First-principles data

| compound | space group | system | theory | remark | result |
|---|---|---|---|---|---|
| ferroelectric LiNbO3 | R3c, no. 161 | substitutional strontium impurity at the niobium site (Sr_Nb) | r2SCAN | - | r_min(Sr–O), charge state q = +3 2.42 Å; off-center distance of the Sr dopant, charge state +3 0.29 Å; r_min(Sr–O), charge state q = +1 2.31 Å; off-center distance of the Sr dopant, charge state +1 0.32 Å; r_min(Sr–O), charge state q = -1 2.28 Å; off-center distance of the Sr dopant, charge state -1 0.30 Å |
| ZrSiO4 | I4_1/amd, no. 141 | substitutional strontium impurity at the silicon site (Sr_Si) | DD-RSH-CAM | this charge state isn't settled | r_min(Sr–O), charge state q = +4 2.38 Å; off-center distance of the Sr dopant, charge state +4 1.08 Å; r_min(Sr–O), charge state q = +3 2.30 Å; off-center distance of the Sr dopant, charge state +3 0.95 Å; r_min(Sr–O), charge state q = +1 2.25 Å; off-center distance of the Sr dopant, charge state +1 0.80 Å |
| MgAl2O4 spinel | Fd-3m | Sr on Mg's site | HSE06 | - | r_min(Sr–O), charge state q = +2 2.22 Å; off-center distance of the Sr dopant, charge state +2 0.42 Å; r_min(Sr–O), charge state q = +1 2.17 Å; off-center distance of the Sr dopant, charge state +1 0.11 Å |